BH3 adsorbed on Mo(110) precovered with 7.1 F per nm², 1.12 nm² cell by RPBE//rev-vdW-DF2 (remark: the same calculation in rev-vdW-DF2 missed its lab check on clean surfaces; the layer rearranges into a higher form than its reference, and a lower one may exist) -> surface binding energy of the adsorbate, Eb (negative if bound) -1.56 eV, weakening of adsorption relative to the clean surface (positive if weaker) 0.88 eV
CH4 adsorbed on bare Si(100), with buckled dimers (p(2×2)), coverage 0.85 per nm², intact by ωB97M-V//r²SCAN+rVV10 (remark: the same calculation in r2SCAN+rVV10 missed its lab check) -> adsorption energy, negative when adsorption is favourable -0.24 eV
SiMe2Cl2 adsorbed on amorphous Al2O3 with 7.2 OH per nm², molecularly adsorbed at 0.90 per nm² by r²SCAN+rVV10 (remark: not checked against measurements; one small patch, and a learned potential made the glass; the surface is metastable, as it has a lower form; at best metastable, as a reacted form is lower in r2SCAN+rVV10) -> adsorption energy, negative when adsorption is favourable -0.70 eV
HBr surface species on an WSi₂(112) slab (tetragonal, Si-terminated) by r²SCAN+rVV10//rev-vdW-DF2 (remark: the same calculation in rev-vdW-DF2 missed its lab check) -> surface binding energy of the adsorbate, Eb (negative if bound) -0.31 eV
BCl₃-adsorbed α-cristobalite SiO₂ (101) surface, 4.9 single silanol groups/nm², molecularly adsorbed at 0.61 per nm² by r²SCAN+rVV10 (remark: this method missed its lab check) -> adsorption energy, negative when adsorption is favourable -0.68 eV
SiCl₄ on a 2×2 InP(100) surface terminated in P dimers, one H per dimer, molecularly adsorbed at 0.72 per nm² by ωB97M-V//r²SCAN+rVV10 (remark: not checked against measurements; at best metastable, as a reacted form is lower in r2SCAN+rVV10) -> adsorption energy, negative when adsorption is favourable -0.59 eV
adsorption structure of CH₄ on bare, non-hydroxylated m-HfO₂(1̄11), molecularly adsorbed at 0.76 per nm² by ωB97M-V//r²SCAN+rVV10 -> adsorption energy, negative when adsorption is favourable -0.31 eV
Si2H6 adsorbed on Si-terminated tetragonal MoSi2(112) precovered with 7.3 O per nm², 1.24 nm² cell by rev-vdW-DF2 (remark: this method missed its lab check on clean surfaces; the surface itself rearranges; the layer rearranges into a lower form than its reference; may include a further rebuilding of the surface) -> surface binding energy of the adsorbate, Eb (negative if bound) -0.52 eV, weakening of adsorption relative to the clean surface (positive if weaker) -0.13 eV
SiMe2(NMe2)2 adsorbed on bare CoSi2(111), ending in a Si-Co-Si trilayer, coverage 0.91 per nm², intact by vdW-DF2 (remark: not checked against measurements) -> adsorption energy, negative when adsorption is favourable -0.60 eV
MoOCl₄ adsorbed on the clean NiSi(010) surface, indexed in the Pnma setting with b shortest, molecularly adsorbed at 0.89 per nm² by rev-vdW-DF2 (remark: not checked against measurements; may include a relaxation of the slab itself; the thin slab distorts; the surface is metastable, as it has a lower form; at best metastable, as a reacted form is lower in r2SCAN+rVV10) -> adsorption energy, negative when adsorption is favourable -3.71 eV
Zr(NMe2)4 adsorbed on Si0.5Ge0.5(100), with OH on each dimer's Si and H on its Ge, on alternate sides of the row, molecularly adsorbed at 0.82 per nm² by RPBE-D3//r²SCAN+rVV10 (remark: not checked against measurements; one random arrangement of the alloy; at best metastable, as a reacted form is lower in r2SCAN+rVV10) -> adsorption energy, negative when adsorption is favourable -0.94 eV
O₃ adsorbed on the Rh(111) surface precovered with 6.0 × 10^14 O atoms/cm², A = 1.01 nm² by r²SCAN+rVV10//rev-vdW-DF2 (remark: the same calculation in rev-vdW-DF2 missed its lab check on clean surfaces; an adsorbed state may be short-lived; it may split as it lands; the slab's lower magnetic state isn't used) -> surface binding energy of the adsorbate, Eb (negative if bound) -2.64 eV
surface-bound Al(CH₃)Br₂ on aluminum-terminated Al₃Ta(110) by RPBE//rev-vdW-DF2 (remark: the same calculation in rev-vdW-DF2 missed its lab check) -> surface binding energy of the adsorbate, Eb (negative if bound) -1.19 eV, formation energy taking Al(s), HBr(g), CH₄(g) and H₂(g) as the reference states -2.61 eV
surface-bound CH₃C(CH₂)CH₃ on silicon-terminated Mo₃Si(110) by rev-vdW-DF2 (remark: this method missed its lab check) -> surface binding energy of the adsorbate, Eb (negative if bound) -0.59 eV, formation energy relative to CH₄(g) and H₂(g) 2.70 eV
Ir(acac)3 adsorbed on Ir(111) precovered with 15.5 Si per nm², 1.61 nm² cell, acac: acetylacetonate by optB88-vdW//rev-vdW-DF2 (remark: the same calculation in rev-vdW-DF2 missed its lab check on clean surfaces) -> surface binding energy of the adsorbate, Eb (negative if bound) -0.88 eV
pyridine adsorbed on bare RuAl(110), molecularly adsorbed at 1.00 per nm² by r²SCAN+rVV10 (remark: this method missed its lab check) -> adsorption energy, negative when adsorption is favourable -2.18 eV
atomic Cl adsorbed on Al-terminated θ-CuAl2(001) precovered with 8.2 Cl per nm², A = 1.46 nm² by rev-vdW-DF2 (remark: this method missed its lab check on clean surfaces; the surface itself rearranges) -> surface binding energy of the adsorbate, Eb (negative if bound) -3.32 eV, weakening of adsorption relative to the clean surface (positive if weaker) 0.58 eV
acetone adsorbed on bare TiN(100), molecularly adsorbed at 0.86 per nm² by rev-vdW-DF2 (remark: the same calculation in r2SCAN+rVV10 missed its lab check) -> adsorption energy, negative when adsorption is favourable -0.96 eV
Si(CH3)3(OC(CH3)(CHC(CH3)(O))) adsorbed on Co(0001) by r²SCAN+rVV10//rev-vdW-DF2 (remark: the same calculation in rev-vdW-DF2 missed its lab check) -> surface binding energy of the adsorbate, Eb (negative if bound) -2.29 eV, formation energy with CH₄(g), H₂O(g), SiH₄(g) and H₂(g) as reference species 4.16 eV
AlMe2Cl adsorbed on bare GaP(110), coverage 0.80 per nm², intact by ωB97M-V//r²SCAN+rVV10 (remark: the same calculation in r2SCAN+rVV10 missed its lab check; counts from the monomer, though the vapour can be largely dimers) -> adsorption energy, negative when adsorption is favourable -1.80 eV
BMe3 adsorbed on hydroxylated anatase TiO2(001), with 4.7 terminal OH per nm², molecularly adsorbed at 0.78 per nm² by HSE06-D3//r²SCAN+rVV10 (remark: not checked against measurements; the real surface's reconstruction is left out) -> adsorption energy, negative when adsorption is favourable -0.58 eV
EtOH adsorbed on 4H-SiC(0001), with one H on each top Si atom, coverage 1.02 per nm², intact by rev-vdW-DF2//r²SCAN+rVV10 (remark: not checked against measurements) -> adsorption energy, negative when adsorption is favourable -0.21 eV
HfCl₄ adsorbed on AlN(101̄0) with one OH on each top Al and one H on each top N, molecularly adsorbed at 1.08 per nm² by RPBE-D3//r²SCAN+rVV10 (remark: not checked against measurements; the surface is metastable, as it has a lower form) -> adsorption energy, negative when adsorption is favourable -1.94 eV
HNCO adsorbed on bare Cu(111), coverage 1.14 per nm², intact by vdW-DF2 (remark: the same calculation in r2SCAN+rVV10 missed its lab check) -> adsorption energy, negative when adsorption is favourable 0.22 eV
atomic H adsorbed on Ge(100)-(2×1), with one SH and one H on each dimer, and every SH on the same side of the row, adsorbate density 0.78 nm^-2 by rev-vdW-DF2//r²SCAN+rVV10 (remark: not checked against measurements; a bond of the surface opens) -> adsorption energy, negative when adsorption is favourable -1.63 eV, adsorption energy E_ads, with ½ E(H₂) as the adsorbate reference 0.80 eV
RuO4 adsorbed on bare W(110), coverage 0.88 per nm², intact by rev-vdW-DF2 (remark: the same calculation in r2SCAN+rVV10 missed its lab check; partly dissociated, with a bond stretched by over 18%; at best metastable, as a reacted form is lower in r2SCAN+rVV10) -> adsorption energy, negative when adsorption is favourable -7.29 eV
TiCl₄ on clean diamond(100) with an (2×1) reconstruction of unbuckled dimers, molecularly adsorbed at 0.99 per nm² by RPBE-D3//r²SCAN+rVV10 (remark: the same calculation in r2SCAN+rVV10 missed its lab check; partly dissociated, with a bond stretched by over 18%) -> adsorption energy, negative when adsorption is favourable -1.36 eV
cyclo[C(CHCH3)CHCHCHCH] adsorbed on Al/Ni-terminated NiAl(110) precovered with 2.1 I per nm², 0.94 nm² cell by optB88-vdW//rev-vdW-DF2 (remark: the same calculation in rev-vdW-DF2 missed its lab check on clean surfaces) -> surface binding energy of the adsorbate, Eb (negative if bound) -1.42 eV, weakening of adsorption relative to the clean surface (positive if weaker) -0.16 eV
SiH2(NHtBu)2 adsorbed on fluorinated wurtzite ZnO(10-10), with 11.9 F per nm², molecularly adsorbed at 0.50 per nm² by rev-vdW-DF2//r²SCAN+rVV10 (remark: not checked against measurements; the surface is metastable, as it has a lower form; a bond of the surface opens) -> adsorption energy, negative when adsorption is favourable -1.35 eV
cyclo[CH2CH2CH2CH2CH2CH2] adsorbed on Al-terminated γ-TiAl(110) by RPBE//rev-vdW-DF2 (remark: the same calculation in rev-vdW-DF2 missed its lab check) -> surface binding energy of the adsorbate, Eb (negative if bound) 0.17 eV, formation energy relative to CH₄(g) and H₂(g) 4.88 eV
SiMe2(NMe2)2 adsorbed on bare θ-TaN(0001), ending in Ta, molecularly adsorbed at 1.12 per nm² by r²SCAN+rVV10 (remark: this method missed its lab check; the surface is metastable, as it has a lower form; at best metastable, as a reacted form is lower in r2SCAN+rVV10) -> adsorption energy, negative when adsorption is favourable -2.05 eV
SiCl₂ adsorbed on the hydroxylated monoclinic ZrO₂ (1̄11) surface (4.5 bridging OH/nm²), molecularly adsorbed at 0.75 per nm² by rev-vdW-DF2//r²SCAN+rVV10 (remark: not checked against measurements; a bond of the surface opens) -> adsorption energy, negative when adsorption is favourable -2.14 eV